r2SCAN predicts that Ba$_3$Pd$_4$Sn$_4$ in Immm has a nearest-neighbour Pd–Sn distance of 2.69 Å, a nearest-neighbour Ba–Pd distance of 3.51 Å and a nearest-neighbour Ba–Sn distance of 3.58 Å. r²SCAN+rVV10 predicts that orthorhombic ordered Cs0.5RbLi0.5O in Pnnm, No. 58 has a nearest-neighbour Li–O distance of 1.76 Å, a nearest-neighbour Rb–O distance of 2.79 Å and a nearest-neighbour Cs–O distance of 3.25 Å. r2SCAN gives Na$_2$In$_2$TeS$_6$ in C2/m a nearest-neighbour In–S distance of 2.62 Å, a nearest-neighbour Te–S distance of 2.67 Å and a nearest-neighbour Na–S distance of 2.89 Å. r²SCAN+rVV10 gives AuSb$_3$S in P2$_1$/m a nearest-neighbour Sb–S distance of 2.58 Å and a nearest-neighbour Au–Sb distance of 2.72 Å. r²SCAN+rVV10 gives RbBaSbSe$_4$ in P2$_1$/m a nearest-neighbour Sb–Se distance of 2.46 Å, a nearest-neighbour Ba–Se distance of 3.30 Å and a nearest-neighbour Rb–Se distance of 3.47 Å. r2SCAN predicts that Mn4As3P in Pmm2 has a nearest-neighbour Mn–P distance of 2.51 Å and a nearest-neighbour Mn–As distance of 2.54 Å. r2SCAN predicts that BaSr$_2$RuO$_6$ in P2$_1$/c has a nearest-neighbour Ru–O distance of 1.92 Å, a nearest-neighbour Sr–O distance of 2.46 Å and a nearest-neighbour Ba–O distance of 2.52 Å. r2SCAN predicts that Cu$_2$AsTeSe$_2$ in Cmc2$_1$ has a nearest-neighbour Cu–Se distance of 2.38 Å, a nearest-neighbour As–Se distance of 2.47 Å and a nearest-neighbour Cu–Te distance of 2.55 Å. r²SCAN+U+rVV10 predicts that Rb$_3$Cd$_2$MnBr$_9$ in P-3m1 has a nearest-neighbour Mn–Br distance of 2.66 Å, a nearest-neighbour Cd–Br distance of 2.73 Å and a nearest-neighbour Rb–Br distance of 3.82 Å. r2SCAN predicts that Au2Zn2Sb in I4/mmm has a nearest-neighbour Au–Zn distance of 2.62 Å and a nearest-neighbour Au–Sb distance of 3.05 Å. r²SCAN+rVV10 predicts that Ba2CaSnS4 in P2/m has a nearest-neighbour Ca–S distance of 2.92 Å, a nearest-neighbour Sn–S distance of 2.97 Å and a nearest-neighbour Ba–S distance of 3.11 Å. r2SCAN predicts that Y2RhAuGa4 in Amm2 has a shortest Ga–Ga distance of 2.54 Å, a nearest-neighbour Rh–Ga distance of 2.61 Å, a nearest-neighbour Au–Ga distance of 2.68 Å, a nearest-neighbour Y–Rh distance of 2.91 Å and a nearest-neighbour Y–Au distance of 2.96 Å. r2SCAN gives La$_2$Rh$_3$Ir$_2$B$_4$ in Fmmm a nearest-neighbour Rh–B distance of 2.14 Å, a nearest-neighbour Ir–B distance of 2.19 Å and a nearest-neighbour La–B distance of 3.06 Å. r2SCAN predicts that CoBe12 in I4/mmm has a shortest Be–Be distance of 2.04 Å and a nearest-neighbour Co–Be distance of 2.46 Å. r2SCAN gives TiCuZn$_6$ in Amm2 a shortest Zn–Zn distance of 2.56 Å, a nearest-neighbour Cu–Zn distance of 2.62 Å and a nearest-neighbour Ti–Zn distance of 2.64 Å. r2SCAN predicts that Ca$_3$ZnSi$_2$ in Pnma has a nearest-neighbour Zn–Si distance of 2.50 Å, a nearest-neighbour Ca–Si distance of 2.99 Å and a nearest-neighbour Ca–Zn distance of 3.01 Å. r2SCAN gives Ba3NpN4 in Pmn21 a nearest-neighbour Np–N distance of 1.99 Å and a nearest-neighbour Ba–N distance of 2.75 Å. r2SCAN gives BaRu$_2$Ga$_3$ in Cmcm a nearest-neighbour Ru–Ga distance of 2.51 Å and a nearest-neighbour Ba–Ga distance of 3.24 Å. r2SCAN gives Ag$_2$CuZnF$_6$ in P2$_1$/c a nearest-neighbour Cu–F distance of 1.92 Å, a nearest-neighbour Zn–F distance of 1.97 Å and a nearest-neighbour Ag–F distance of 2.41 Å. r²SCAN+rVV10 predicts that SrAg$_2$InSe$_4$ in I-42m has a nearest-neighbour In–Se distance of 2.60 Å, a nearest-neighbour Ag–Se distance of 2.63 Å and a nearest-neighbour Sr–Se distance of 3.17 Å. r2SCAN predicts that Ca2ScAg2 in P4/mbm has a shortest Ag–Ag distance of 2.83 Å, a nearest-neighbour Sc–Ag distance of 3.00 Å and a nearest-neighbour Ca–Ag distance of 3.10 Å. r²SCAN+rVV10 gives K$_3$ScBr$_6$ in P2$_1$/c a nearest-neighbour Sc–Br distance of 2.65 Å and a nearest-neighbour K–Br distance of 3.15 Å. r2SCAN gives Ca3Pt7Si2 in R-3m a nearest-neighbour Pt–Si distance of 2.39 Å, a shortest Pt–Pt distance of 2.76 Å, a nearest-neighbour Ca–Si distance of 3.20 Å and a nearest-neighbour Ca–Pt distance of 3.23 Å. r²SCAN+rVV10 gives Cs$_2$PuCl$_6$ in P-3m1 a nearest-neighbour Pu–Cl distance of 2.60 Å and a nearest-neighbour Cs–Cl distance of 3.63 Å.